SbFeO3 (space group R3c, No. 161) by PBE → enthalpy of formation -1.20 eV atom⁻¹
V2WMo2C5 (space group R-3m, No. 166) by MACE-MPA-0 (machine-learned potential) → cell volume per atom 9.9 Å^3/atom
ZrSiO4 (zirconium orthosilicate) (space group F-43m, No. 216) by PBE0 → calculated E_gap 7.16 eV [experiment: ZrSiO4 (phase not stated): band gap 6.5 eV]
KAgO (space group I4/mmm, No. 139) by HSE06@PBE → calculated smallest valence-to-conduction band gap at the same k-point 2.906 eV